First-principles data

r²SCAN predicts that an O atom (bonded to 3 In and 1 Ga; to 2 In and 1 Ga without the defect; 2.85 Å from the defect) at an O vacancy holding two H (charge 0; as two H on metals; the missing O was bonded to 1 In, 1 Ga and 2 Zn; nearest metals Ga at 1.9 Å, Zn at 2.1 Å, Zn at 3.1 Å, In at 3.3 Å and In at 3.4 Å) in amorphous phase of InGaZnO4 (270 K/ps quench) (remark: such values missed their lab check; a learned potential made the glass; includes a lasting rearrangement of the glass; the sign means little, as η is near 1) has an oxygen-17 quadrupolar coupling C_Q of -3.29 MHz and an asymmetry parameter η of the electric field gradient tensor of 0.99.

LAK on r²SCAN geometries predicts that an O atom (bonded to 2 Ga and 1 Zn; 3.04 Å from the defect) at interstitial H (charge -1; as a hydroxyl; nearest metals Ga at 2.4 Å, Zn at 2.6 Å, In at 2.9 Å, Zn at 3.0 Å and Zn at 3.0 Å) in a-In–Ga–Zn–O with cation ratio In:Ga:Zn = 1:3:2 (remark: such values missed their lab check; a learned potential made the glass; metals trap two of the electrons, and in HSE06 such forms are almost never as stable as charge +1; includes a lasting rearrangement of the glass) has an oxygen-17 quadrupolar coupling C_Q of 3.91 MHz.